DFT results

compound	symmetry	case	theory	result	lab value
Sn4Pb	I4/m, #87	-	GGA-PBEsol	lowest zone-center optical phonon frequency (negative if imaginary) 50.30 cm⁻¹	-
ZrRuZn2	P4/mmm, #123	-	r2SCAN+SOC	electronic density of states near the Fermi level (within about 0.2 eV) 0.557 states/eV per atom; Fermi velocity averaged over the Fermi surface 5.014 10⁵ m/s	-
SnGe3STe3	Pm, #6	-	N12	mean atomic volume 27.1 Å³ per atom	-
MgHfIrRh	F-43m, #216	-	BEEF-vdW	compression modulus 166 GPa	-
PbB2HfO6	R-3, #148	-	LDA	mean atomic volume 11.7 Å³ per atom	-
Hf2PdN	R3m, #160	-	r2SCAN+rVV10	mean atomic volume 14.9 Å³ per atom	-
Sr2FeO2F2	I4/mmm, #139	-	LDA+U	net spin moment 0.57 μB/atom	-
TiW5Al2C4	P3m1	-	GGA-PBEsol	compression modulus 239 GPa	-
Ga3AlPAs3	Pmm2, #25	-	GGA-PBEsol	lowest zone-center optical phonon frequency (negative if imaginary) 66.98 cm⁻¹	-
Ru3Ir	Pmm2	-	GGA-PBEsol	electrical resistivity at 300 K 6.9 μΩ·cm	-
Ca4Sn2SeS7	Pm, #6	-	GGA-PBEsol	formation energy per atom -1.43 eV/atom	-
BaNi3Ag2	P6/mmm, #191	-	r²SCAN	formation energy per atom 0.16 eV/atom	-
hexagonal diamond silicon	P63/mmc, #194	-0.5% uniaxial strain along [0001]	HSE12	computed minimum direct band gap 1.979 eV; energy relative to the unstrained structure 0.362 meV atom⁻¹; stress along the uniaxial loading direction (positive for tension) -1.109 GPa	unstrained Si (Fd-3m): smallest direct gap 3.5 eV (298 K, at zone centre)
CdY3C	Pm-3m	on the lattice of MgY3C	HISS	computed band gap 0.00 eV	-
Na2LiSb	P63/mmc	-	LDA	formation energy per atom -0.54 eV/atom	-
Cu2GeS2Se	Imm2, #44	-	r²SCAN	lattice parameter along the a axis 3.830 Å; cell length b 11.26 Å; unit-cell parameter c 5.378 Å; density 4.907 g/cm3; mean nearest-neighbour (NN) spacing 2.280 Å	-